According to r2SCAN with spin-orbit coupling, NaCl-type SnSe has an E_inv (r2SCAN, negative for inverted bands) of -0.60 eV.
At the r2SCAN with spin-orbit coupling level, TlBiTe2 in R-3m, #166 shows an E_inv (r2SCAN, negative for inverted bands) of -0.24 eV.
At the r2SCAN with spin-orbit coupling level, TlSbTe2 in R-3m, #166 shows an E_inv (r2SCAN, negative for inverted bands) of -0.06 eV.
According to r2SCAN with spin-orbit coupling, Sn2As2Te5 in P-3m1, #164 has an E_inv (r2SCAN, negative for inverted bands) of -0.06 eV.
At the r2SCAN with spin-orbit coupling level, Al2SiTe in P-4m2, #115 shows an E_inv (r2SCAN, negative for inverted bands) of 1.44 eV.
According to r2SCAN with spin-orbit coupling, YPtSb in F-43m, #216 has an E_inv (r2SCAN, negative for inverted bands) of 0.34 eV.
At the r2SCAN with spin-orbit coupling level, HgGa4Sb4Te in R3m, #160 shows an E_inv (r2SCAN, negative for inverted bands) of -0.01 eV.